Calculated properties

Ga3Fe (P42/mnm, #136), -1.2% biaxial strain in the (001) plane by DFT (PBEsol) → hole conductivity effective mass (directional harmonic mean) 1.621 m_e, E_strained − E_unstrained 2.969 meV atom⁻¹, avg. in-plane stress (+ = tension) -2.548 GPa
SbBP2 (P3m1, #156) by DFT (PBEsol) → formation energy per atom 0.19 eV atom⁻¹
Co3RuSi4 (R3, #146), +0.5% uniaxial strain along [1-100] by DFT (PBEsol) → DOS near EF (about ±0.2 eV) 0.608 states/eV per atom, spin polarization near the Fermi level -37.17 %, maximum local spin moment 0.248 μ_B, E_strained − E_unstrained 0.253 meV atom⁻¹, σ_uniaxial (tensile > 0) 1.400 GPa
ordered NiSi0.25Ge0.75 (Pm, #6), -1.6% biaxial strain in the (100) plane by MACE-MPA-0 (machine-learned potential) → V/N 13.1 Å³ per atom